- HfV5Sn2 (P-4m2): PET-OMat-S (machine-learned potential) mean atomic volume 16 A^3/atom